First-principles data

According to r²SCAN, Ge at the Σ11 (113)[1-10] symmetric tilt grain boundary in fcc Ir (most stable site, one solute atom per 0.86 nm²) has a nearest Ir neighbour distance from the Ge solute of 2.49 Å, an atoms-in-molecules (AIM) charge of the Ge solute atom of 0.71 e and a Voronoi polyhedral volume of the Ge solute atom of 14.6 Å^3.